{"formula": "KAl3As2S2", "sg": "I-4m2", "xc": "DFT-HSE06", "computed electronic band gap [eV]": 2.52}
{"formula": "orthorhombic Ta5NbIr4Pt2Al4Sb2", "sg": "No. 21", "xc": "DFT-r2SCAN", "density ρ [g/cc]": 12.35, "cohesive energy of the solid [eV/atom]": 6.57}
{"formula": "monoclinic KSn2I4Br", "sg": "No. 14", "xc": "DFT-HSE06", "computed electronic band gap [eV]": 2.80}
{"formula": "spinel ZnGa2O4", "xc": "r2SCAN+rVV10", "bulk elastic modulus [GPa]": 202, "measured": "bulk modulus 233 GPa (spinel)"}
{"formula": "tetragonal Zr2As", "sg": "No. 139", "xc": "r2SCAN+rVV10", "shear modulus of elasticity [GPa]": 55, "Young's modulus [GPa]": 144}
{"formula": "rhombohedral TiWFe4Al2", "sg": "No. 160", "xc": "DFT-r2SCAN", "total magnetic moment per atom [μB per atom]": 0.00}
{"formula": "orthorhombic Mg2Cd2TeS3", "sg": "No. 31", "case": "(010) surface plane", "xc": "r2SCAN+rVV10", "surface formation energy [J m⁻²]": 0.48}
{"formula": "Sr2C3", "sg": "C2/m", "xc": "r2SCAN+rVV10", "density ρ [g/cc]": 4.08, "energy relative to competing phases [meV/atom]": -68, "cohesive energy of the solid [eV/atom]": 5.60}
{"formula": "Ni2AlB2", "sg": "Cmmm", "xc": "DFT-r2SCAN", "heat of formation [eV/atom]": -0.23}
{"formula": "tetragonal Li2Zn3SnS6", "sg": "No. 113", "xc": "DFT-r2SCAN", "heat of formation [eV/atom]": -1.01}
{"formula": "TaNiAs", "sg": "Pnma", "case": "(111) surface, no spin", "xc": "DFT-r2SCAN", "work function [eV]": 4.44}
{"formula": "orthorhombic Sm12ScPd11AgSn11", "sg": "No. 38", "case": "compare: mixture", "xc": "BEEF-vdW", "BEEF-vdW formation energy [eV/atom]": -0.830, "Bayesian error estimate for the energy of formation (BEEF-vdW) [eV/atom]": 0.103, "uncertainty in the energy above the competing-phase mixture [meV/atom]": 7, "proportion of ensemble members predicting it to be more stable than the competing-phase mixture [%]": 6}
{"formula": "Zr3B2CS2", "sg": "P3m1", "xc": "DFT-r2SCAN", "mean atomic volume [Å^3/atom]": 15.4}
{"formula": "Co2GeSi", "sg": "P21", "xc": "DFT-r2SCAN", "heat of formation [eV/atom]": -0.22}
{"formula": "triclinic In14CrGe6S28", "sg": "No. 1", "case": "(001) surface plane", "xc": "DFT-r2SCAN", "surface formation energy [J m⁻²]": 0.34}
{"formula": "orthorhombic Y3Sc2Ga3O12", "sg": "No. 73", "xc": "DFT-HSE06", "computed electronic band gap [eV]": 5.81}
{"formula": "Ca6Ag2SnTe3", "sg": "C2/m", "xc": "r2SCAN+rVV10", "bulk elastic modulus [GPa]": 34}
{"formula": "Ni2IrPt2", "sg": "I4mm", "xc": "DFT-r2SCAN", "largest local moment [Bohr magnetons]": 0.97, "saturation magnetic polarisation J_s [T]": 0.00, "unsigned degree of spin polarisation at E_F [%]": 0.00, "energy advantage of parallel spin alignment over the best alternative arrangement [meV per magnetic atom]": -18}
{"formula": "Ge3Si37C40", "sg": "Cm", "xc": "r2SCAN+rVV10", "total magnetic moment per atom [μB per atom]": 0.00}
{"formula": "CsTi28B32O8N8", "sg": "P3m1", "xc": "r2SCAN+rVV10", "elongation of the crystal's equilibrium form": 1, "flatness of the Wulff construction": 8.13, "fractional area of the dominant set of symmetry-equivalent faces on the Wulff polyhedron [%]": 79, "mean surface energy of the equilibrium morphology [J m⁻²]": 0.75, "particle sphericity from the Wulff construction": 0.48}
{"formula": "orthorhombic Ba4ZnO5", "sg": "No. 44", "xc": "DFT-HSE06", "computed direct band gap [eV]": 2.83}
{"formula": "orthorhombic TlTi6O4N4", "sg": "No. 59", "xc": "DFT-r2SCAN", "shear modulus of elasticity [GPa]": 45, "Young's modulus [GPa]": 120}
{"formula": "Ni20GaGe2B6", "sg": "Fm-3m", "case": "(100) surface, no spin", "xc": "DFT-r2SCAN", "work function [eV]": 4.84}
{"formula": "triclinic GaVO3(OH)2", "sg": "No. 2", "xc": "r2SCAN+rVV10", "mean atomic volume [Å^3/atom]": 10.6}
{"formula": "tetragonal LiBaAl3N4", "sg": "No. 88", "xc": "G0W0 with the Bethe-Salpeter equation (from r2SCAN)", "G0W0-BSE energy of the first direct exciton [eV]": 3.96, "computed exciton binding energy included in the optical gap [eV]": 0.42}
{"formula": "monoclinic KNaB2Te2O10", "sg": "No. 5", "case": "(110) surface plane", "xc": "DFT-r2SCAN", "surface formation energy [J m⁻²]": 0.18}
{"formula": "monoclinic Hf3Zr3O10Se2", "sg": "No. 7", "xc": "r2SCAN+rVV10", "shear modulus of elasticity [GPa]": 100, "Young's modulus [GPa]": 254}
{"formula": "cubic MgHg3S4", "sg": "No. 215", "xc": "r2SCAN+rVV10", "shallow-donor binding energy in the hydrogenic effective-mass approximation [meV]": 5.5, "effective Bohr radius of a hydrogenic donor [Å]": 78.6, "ε_static (point-charge screening)": 16.7}
{"formula": "tetragonal Hf6Zr8Pd7", "sg": "No. 139", "case": "(001) surface plane, slab: large", "xc": "DFT-r2SCAN", "E_ad of H using r²SCAN [eV]": -0.26}
{"formula": "orthorhombic CuMgZn2AlSe2S3", "sg": "No. 20", "xc": "DFT-HSE06", "computed direct band gap [eV]": 2.83, "density ρ [g/cc]": 3.91, "energy relative to competing phases [meV/atom]": 28}
{"formula": "hcp Pt", "sg": "P63/mmc", "xc": "DFT-r2SCAN", "density ρ [g/cc]": 21.02, "energy relative to competing phases [meV/atom]": 62, "cohesive energy of the solid [eV/atom]": 5.62, "total DOS at the Fermi energy [per eV per atom]": 1.56, "measured": "Pt (fc cubic, Fm-3m): density 21.5 g/cm³ (293 K); Pt (fcc, Fm-3m): cohesive energy 564 kJ/mol"}
{"formula": "cubic FeCoGaGe", "sg": "No. 216", "xc": "DFT-r2SCAN", "shear modulus of elasticity [GPa]": 67, "Young's modulus [GPa]": 174}